At the transition-state theory on optB88-vdW//r2SCAN+rVV10 level, the reaction O-H* + MoO2Cl2 → O-MoO2Cl* + HCl at a full inhibitor layer of (diethylamino)trimethylsilane (bound by SiMe3(NEt2) + H* → SiC3H9* + C4H11N; 2.8 per nm²), less one molecule per cell, on non-crystalline SiO2 with 4.1 surface OH groups per square nanometer (lateral cell area 1.45 nm², under 10 Pa of gas) (remark: not checked against measurements; one patch of a glass that a learned potential made; the slab has a lower form; with estimated vibrations) shows a log10(r_net / s⁻¹) per site at 250 °C, competing reactions neglected of -1.4, a log10(r_net / s⁻¹) per site at 400 °C, competing reactions neglected of -1.1 and a log10(r_net / s⁻¹) per site at 550 °C, competing reactions neglected of -0.9.